InCdSbS [R3m], (112̄0) surface plane, 8.8 Å film | HSE06 hybrid DFT | computed band gap 1.83 eV
cadmium bismuth sulfide (CdBi₂S₄) [C2/m] | BLYP | computed band gap 1.42 eV
potassium monouranate [I4/mmm], (001) surface plane, 6.6 Å film | HSE12 | computed band gap 4.59 eV
Nb2W2Mo3 [C2/m] | r2SCAN meta-GGA | computed band gap 0.00 eV
thallium indium selenide (TlInSe) [C2/m] | HSE06 hybrid DFT | computed band gap 0.00 eV
Ga₄InP₂Sb₃ [R3m], (112̄0) surface plane, 6.3 Å film | DFT (PBEsol) (remark: doubtful: the gap is so narrow that the bands may be crossed or inverted) | computed band gap 0.13 eV
Ru-Ag-Cu-Ni compound Ru₂AgCuNi₂ [Pm] | HSEsol | computed band gap 0.00 eV
hafnium zirconium carbide (Hf₂Zr₃C₅) [C2/m], (100) surface plane, 19.0 Å film | HSE06 hybrid DFT | computed band gap 0.00 eV